First-principles data

compound & system & method & remark & result \\
\hline
interstitial C near the nitrided SiO$_2$/4H-SiC(11$\bar{2}$0) interface & 0.9 Å into the 4H-SiC from interface 2, bonded to 1 C + 2 Si at charge +2, bonded to 4 Si at charge -2, Fermi level at the VBM of 4H-SiC, against graphite & DFT-r2SCAN & one site in one model; the defect moves or rebonds away from this site; not converged with the cell's size; not checked against measurements & formation energy, charge state -1 6.82 eV; formation energy, charge state -2 8.39 eV \\
CH$_2$C(O)CHC(O)O adsorbed on the Rh(100) surface & - & rev-vdW-DF2 & this method missed its lab check & ΔE$_f$ (vs. CH$_4$(g), H$_2$O(g), H$_2$(g)) 3.86 eV \\
Ga-site Ti near the a-HfO$_2$/a-InGa$_3$Zn$_2$O$_8$ interface & 0.5 Å into the amorphous InGa3Zn2O8 from interface 2, at a site bonded to 4 O, Fermi level at the VBM of amorphous InGa3Zn2O8, against hcp Ti and α-Ga & DFT-r2SCAN & one site in one model; includes a wider rearrangement of the stack; not converged with the cell's size; not checked against measurements & formation energy, charge state +1 -5.00 eV \\
HCO adsorbed on Ru(0001) precovered with 1.9 chd per nm² & 1.59 nm² cell, chd: 1,3-cyclohexadiene & r2SCAN+rVV10//rev-vdW-DF2 & the same calculation in rev-vdW-DF2 missed its lab check on clean surfaces; an adsorbed state may be short-lived & ΔE$_f$ (vs. CH$_4$(g), H$_2$O(g), H$_2$(g)) 1.24 eV \\
NiCl* on Si-precovered Ni-terminated δ-Ni$_2$Si(100) (cell axes ordered b < a < c, 15.3 Si per nm²) & simulation cell of 1.05 nm² in the surface plane & optB88-vdW//rev-vdW-DF2 & the same calculation in rev-vdW-DF2 missed its lab check on clean surfaces; a bond is so stretched that an adsorbate may be little more than its pieces & formation energy w.r.t. Ni(s) + HCl(g) + H$_2$(g) -1.37 eV; ΔE$_{ads}$ relative to the clean surface (positive = weaker adsorption) -0.03 eV \\
W(C$_2$H$_4$)Cl$_5$ adsorbed on the W(110) surface & - & optB88-vdW//rev-vdW-DF2 & the same calculation in rev-vdW-DF2 missed its lab check; some starts fell apart, so it may be short-lived & formation energy w.r.t. W(s) + CH$_4$(g) + HCl(g) + H$_2$(g) -2.69 eV \\
ZrHCpCl2 adsorbed on Al-terminated D023-ZrAl3(110) & - & optB88-vdW//rev-vdW-DF2 & the same calculation in rev-vdW-DF2 missed its lab check & formation energy w.r.t. Zr(s) + CH$_4$(g) + HCl(g) + H$_2$(g) -0.59 eV \\
CH3O adsorbed on Mo(321) precovered with 6.3 I per nm² & 1.11 nm² cell & optB88-vdW//rev-vdW-DF2 & the same calculation in rev-vdW-DF2 missed its lab check on clean surfaces & ΔE$_f$ (vs. CH$_4$(g), H$_2$O(g), H$_2$(g)) -0.27 eV; ΔE$_{ads}$ relative to the clean surface (positive = weaker adsorption) 0.65 eV \\
CH$_2$ on Al/Cu-terminated θ-CuAl$_2$(101) & - & rev-vdW-DF2 & this method missed its lab check & ΔE$_f$ [CH$_4$(g)/H$_2$(g) reference] 1.09 eV \\
interstitial H near the interface of amorphous HfO2 on monolayer MoS2 & 0.5 Å into the amorphous HfO2 from interface 2, bonded to 1 O at charge +1, bonded to 1 S at charge -1, Fermi level at the VBM of monolayer MoS2, against H2 molecules & r2SCAN+rVV10 & one site in one model; not checked against measurements & formation energy, charge state +1 -2.28 eV; formation energy, charge state -1 2.96 eV \\
P on In's site near the interface of Al2O3 on In-terminated InP(001) & 8.6 Å into the InP from interface 2, the lower cation-terminated (001) face of InP against Al2O3, at a site bonded to 4 P, Fermi level at the VBM of InP, against black P and tetragonal In & HISS & one site in one model; a hybrid's energy for a metal is a doubtful reference; not checked against measurements & formation energy, charge state +1 1.99 eV; formation energy, charge state 0 3.22 eV; formation energy, charge state -1 5.16 eV \\
oxygen vacancy near the HfO$_2$/GaAs(110) interface & 0.0 Å into the GaAs from interface 1, the upper (110) face of GaAs against HfO2, at a site bonded to 1 Ga + 1 Hf, Fermi level at the VBM of GaAs, against O2 molecules & DFT-HSE06 & one site in one model; not checked against measurements & formation energy, charge state +2 4.07 eV; formation energy, charge state +1 4.11 eV; formation energy, charge state 0 3.98 eV; formation energy, charge state -1 5.22 eV; formation energy, charge state -2 6.45 eV \\
missing Si atom close to the HfSiO$_4$/Si(001) heterointerface & 4.6 Å deep on the Si side of interface 1, upper Si(001)/HfSiO$_4$, 4-fold Si-bonded site, Fermi level at the valence-band maximum of Si, relative to Si & HISS & one site in one model; a nearby site is lower; a lower state of another sort isn't counted; not converged with the cell's size; not checked against measurements & formation energy, charge state +1 3.58 eV; formation energy, charge state -1 4.86 eV \\
vacant O site near the junction of GeO$_2$ with the (001) surface of Ge & 2.7 Å into a-GeO$_2$ from interface 1, 2 Ge neighbors, E$_F$ = E$_{VBM}$(Ge), O$_2$ molecule reference & HISS & one site in one model; not checked against measurements & formation energy, charge state 0 3.79 eV \\
interstitial H near the Ge(001)/HfO$_2$ interface & 7.0 Å into the Ge from interface 1, the upper (001) face of Ge against HfO2, bonded to 2 Ge at charge +1, bonded to 1 Ge at charge -1, Fermi level at the VBM of Ge, against H2 molecules & DFT-HSE06 & one site in one model; not checked against measurements & formation energy, charge state +1 1.28 eV; formation energy, charge state 0 1.78 eV; formation energy, charge state -1 1.94 eV \\
adsorbed CH on Al-terminated Ni$_2$Al$_3$(10$\bar{1}$1) & - & optB88-vdW//rev-vdW-DF2 & the same calculation in rev-vdW-DF2 missed its lab check & ΔE$_f$ [CH$_4$(g)/H$_2$(g) reference] 0.03 eV \\
SiCH3 on the Ni/Si-terminated NiSi(010) surface (b < a < c setting) & - & RPBE//rev-vdW-DF2 & the same calculation in rev-vdW-DF2 missed its lab check & ΔE$_f$ (vs. CH$_4$(g), SiH$_4$(g), H$_2$(g)) -0.29 eV \\
Rh(Me-amd)(CO) adsorbed on Si-terminated MnP-type RhSi(011) (axes b < a < c) precovered with 15.2 Si per nm² & 1.58 nm² cell, Me-amd: N,N'-dimethylacetamidinate & optB88-vdW//rev-vdW-DF2 & the same calculation in rev-vdW-DF2 missed its lab check on clean surfaces; the surface itself rearranges; an adsorbed state may be short-lived & E$_f$ [Rh(s)/CH$_4$(g)/NH$_3$(g)/H$_2$O(g)/H$_2$(g) references] 2.99 eV; ΔE$_{ads}$ relative to the clean surface (positive = weaker adsorption) -0.69 eV \\
SiH$_3$SiHSiH$_3$ on Si-terminated tetragonal MoSi$_2$(112) with 1.8 C$_6$H$_6$ nm⁻² preadsorbed & simulation cell of 1.65 nm² in the surface plane & r2SCAN+rVV10//rev-vdW-DF2 & the same calculation in rev-vdW-DF2 missed its lab check on clean surfaces & ΔE$_f$ [SiH$_4$(g)/H$_2$(g) reference] -0.89 eV \\